Simulation summary

Q: What does HSE06+D3 give for InSiTe3 (R-3)?
A: The atomic volume is 28.9 Å³/atom.